Computed values

magnesium scandium tantalum oxide Mg₂ScTaO₆ (space group #146) by GGA-PBEsol (remark: without LO-TO splitting) => highest Γ-point phonon frequency 777 cm-1
Y2ScInN4 (space group Cmmm) by AM05 (remark: doubtful) => mean high-frequency relative permittivity 10.36, polarization-averaged long-wavelength refractive index 3.219
Zr₄C₂TeSe (space group #187) by HISS => electronic DOS in a window of about ±0.2 eV centered on the Fermi energy 0.175 states/eV per atom
manganese platinum nitride Mn₃PtN (space group #115) by SevenNet-0 (machine-learned potential) (remark: doubtful) => bulk modulus 150 GPa
ZnAg₂GeS₂Se₂ (space group #42) by HSE12 => average volume per atom 23.3 A^3/atom
Nb-Ir compound NbIr₂ (space group #139) by BLYP => formation energy per atom -0.28 eV/atom
Al₄InP₂N₃ (space group #160) by GGA-PBEsol => formation energy per atom -0.60 eV/atom
B₄P₂AsSb (space group #25) by PET-OMAD-S (machine-learned potential) => formation energy per atom -0.06 eV/atom